First-principles data

The O atom (of those within 4 Å) whose 1s level changes most at an O vacancy (charge 0) in amorphous indium gallium zinc oxide with an atomic ratio of In:Ga:Zn = 1:2:1 was studied in r2SCAN ΔSCF (remark: not checked against measurements; a learned potential made the glass; some sites include a lasting rearrangement of the glass), where its average O 1s chemical shift from the mean oxygen binding energy in the defect-free film (32 sites) equals -0.12 eV, its O 1s core-level shift (CLS) from the mean O 1s BE of the defect-free film, minimum across 32 sites equals -1.14 eV, its maximum ΔE_B(O 1s) over 32 sites, referenced to the mean for O in the defect-free film equals 0.63 eV, its O 1s ΔBE spread (1σ over 32 sites) equals 0.47 eV, its average O 1s binding energy of the 7 sites bonded to 2 Ga and 1 Zn minus the average for O in the defect-free film equals 0.14 eV and its average O 1s binding energy of the 3 sites bonded to 2 In and 1 Ga minus the average for O in the defect-free film equals -0.39 eV.
Within HSE06, the O_{C}-Be_{C} associate in cubic diamond (C) (charge -1, spin 1/2, about Cs symmetry, nucleus: O with 2 C at 1.45 Å and 1 Be at 1.62 Å, part of the defect, 2.07 Å from the atom with the most spin) (remark: the sign means little, as η is near 1) is found to have a nuclear quadrupole coupling constant of ¹⁷O of -11.1 MHz and a η of 0.94.